Computed values

According to MACE-MPA-0 (machine-learned potential), CuAl4 (C2/m, monoclinic) has a volume per atom of 15.4 Å^3/atom.
At the RPBE level, a (001)-oriented film of In2Sn (~7 Å thick ({110} of the parent tetragonal lattice), outermost In replaced by Cd) shows a WF of 3.87 eV.
According to MEAM (force field), the (100) face of Fe2CoNi (I4/mmm, tetragonal) (d_slab = 3.6 Å) has a surface energy σ of 2.10 J m⁻².
According to optB88-vdW, LiGaSe2 (lithium gallium selenide) (P-4m2, tetragonal) has a calculated energy gap of 1.17 eV. When LiGaSe2 (Pna21) is measured, the band gap is 3.34 eV (single crystal, 298 K).
According to GGA-PBE, the (010) face of BiSb (bismuth antimonide) (P21/m, monoclinic) (d_slab = 11.2 Å) has a surface energy σ of 0.37 J m⁻².
At the GGA-PBEsol level, Cu substituting for Pb (Cu_Pb) in PbSnSSe (R3m, rhombohedral) (1 of 7 replaced) shows a lattice parameter a of 4.139 Å, a c of 20.62 Å, an average nearest-neighbor distance at the 6-coordinate dopant site of 2.735 Å and a relative change in mean atomic volume of -1.923 %.
According to GGA-PBE, TaWMo2Ge4Si4 (Imm2, orthorhombic) (remark: doubtful) has a mixing energy relative to WMoGe2Si2 and TaMoGe2Si2 in the Amm2 structure of 4.931 meV atom⁻¹.
According to PBE0@PBE, a (11-20)-oriented film of KO3Br (ca. 12 Å thick, outermost oxygen exchanged for sulfur) has a CBM depth below vacuum of 2.47 eV.
At the LDA level, Si3C2Sn (Cmc21, orthorhombic) shows a volume per atom of 13.6 Å^3/atom.
According to GGA-PBEsol, Se substituting for Cl (Se_Cl) in CaFCl (Pmmn, orthorhombic) (12.5% Se doping, +1.2% biaxial strain in the (100) plane) has a net magnetic moment of the simulation cell (spin only) of 1 Bohr magnetons and a maximum local spin moment of 0.344 Bohr magnetons.
According to GGA-PBE, the (110) face of HfSiO4 (hafnium silicate) (F-43m, cubic) (d_slab = 5.8 Å) (remark: doubtful) has a calculated energy gap of 4.57 eV. As measured, bulk HfSiO4 (amorphous) has a band gap of 6.0 eV.
According to PBE+D3(BJ), the (010) surface of In4AlAs2Sb3 (Cm) (6.7 Å film) has an ionization potential (IP) of 4.65 eV.
According to r²SCAN, In substituting for Hg (site 1 of 4) in Hg4Se3Te (P3m1) (1 in 16) has a calculated E_LUMO − E_HOMO of 0.000 eV.
According to GGA-PBEsol, Al substituting for Pb (Al_Pb) in tetragonal lead titanate (with 25% aluminum) has a lattice parameter a of 3.876 Å, an average nearest-neighbor distance at the 8-coordinate dopant site of 2.352 Å and a relative change in mean atomic volume of -0.279 %.
According to GGA-PBEsol, the (11-20) face of TaMoC2 (P-6m2, hexagonal) (d_slab = 8.9 Å) has a WF of 4.12 eV.
At the GGA-PBEsol level, MgCdSTe (R3m) shows a volume per atom of 28.3 Å^3/atom.
According to r²SCAN, a (11-20)-oriented film of Bi (bismuth) (ca. 14 Å thick, outermost bismuth exchanged for germanium) (remark: doubtful) has a WF of 4.59 eV.
At the GGA-PBEsol level, the (110) face of Na2S (sodium sulfide) (Fm-3m, cubic) (d_slab = 11.3 Å) shows a calculated energy gap of 2.30 eV.
At the PBE+SOC level, the (100) surface of ε-HfH2 (I4/mmm) (3.5 Å film) shows a WF of 3.02 eV.
At the GGA-PBEsol level, Cu5Ag3 (I4/mmm) shows a volume per atom of 13.4 Å^3/atom.
At the HSE level, Ge2BiSbTeSe4 (Cm, monoclinic) (remark: doubtful: it includes the strain energy of another functional's geometry) shows a mixing energy relative to Ge2BiSbTe5 and Ge2BiSbSe5 in the Cm structure of 11.16 meV atom⁻¹.
According to GGA-PBEsol, a neutral Bi-on-Sb antisite (site 1 of 3) in a sheet of BiSb3Se6 (20-atom cell) has an ionization potential (IP) of 5.51 eV.
According to HSE, a (001) film of SnO2 (about 8 Å thick) has a CBM depth below vacuum of 5.71 eV.
According to GGA-PBEsol, N substituting for O (N_O) (next to 2 Al, 1 Ga and 1 In) in InGaAl2O6 (Cm, monoclinic) (1 of 18 replaced) has a lattice parameter a of 12.35 Å, a b lattice parameter of 3.070 Å, a c of 5.911 Å, an average nearest-neighbor distance at the 4-coordinate dopant site of 2.041 Å and a relative change in mean atomic volume of 0.530 %.